Computed values

Calculations on a free-standing 2D crystal of 2H-GaS (1L nanosheet) with revPBE+D3 yield an electron affinity of 3.46 eV. With PBEsol, we obtain for W2B(1 0 1) in No. 140 (d_slab = 5.4 Å) a surface energy of 3.69 J/m2. Calculations on rock-salt VC(0 0 1) (d_slab = 8.3 Å) with PBE yield a surface energy of 1.19 J/m2. As measured, VC (Fm-3m) has a mean surface energy of 1.35 J/m². With PBE, we obtain for a neutral Se vacancy (site 4 of 7) in W2Mo2SSe7 in P3m1 (36-atom cell, from the pure elements) (remark: doubtful: it includes the strain energy of another functional's geometry) a formation energy of 2.68 eV.